hybrid DFT (HSE06) predicts that Cl2 K5 N1 in R-3m (remark: doubtful: it includes the strain energy of another functional's geometry) has a formation energy per atom of -0.70 eV atom⁻¹.